Mo(cyclo[CCHCHCHCHCH])(CO)3 adsorbed on Mo(110) was studied in rev-vdW-DF2, where its intramolecular Mo–O bond length of the adsorbed species equals 2.04 angstrom.